## one S atom on free-standing pristine graphene
transition-state theory on HSE06-D3(BJ) on r²SCAN+rVV10 geometries results
remark: not checked against measurements; bonds of the sheet break open; the atom probably desorbs more easily than it passes; rough, by a factor of ten or more; no tunnelling
log₁₀ of the rate in s⁻¹ of crossing the membrane's permeation barrier from the landing site (T = 25 °C): -154.6
log₁₀ of the rate in s⁻¹ of crossing the membrane's permeation barrier from the landing site (T = 400 °C): -61.7

## atomic N (one atom) on free-standing graphene with a single-ring hexavacancy lined by 6 O atoms in place of its rim carbons
transition-state theory on RPBE-D3(0) on r²SCAN+rVV10 geometries results
remark: not checked against measurements; bonds of the sheet break open; only between two bound sites, not for getting free; leaving the opening costs more; rough, by a factor of ten or more; no tunnelling
log₁₀ of the rate in s⁻¹ of crossing the membrane's permeation barrier from the landing site (T = 25 °C): 6.6
log₁₀ of the rate in s⁻¹ of crossing the membrane's permeation barrier from the landing site (T = 400 °C): 10.2

## one Ar atom on free-standing graphene with a Stone-Wales defect
transition-state theory on rev-vdW-DF2 on r²SCAN+rVV10 geometries results
remark: not checked against measurements; bonds of the sheet break open; rough, by a factor of ten or more; no tunnelling
common logarithm of the passage rate in s⁻¹ through one opening from gas at 1 bar and 25 °C: -225.7
common logarithm of the passage rate in s⁻¹ through one opening from gas at 1 bar and 400 °C: -96.9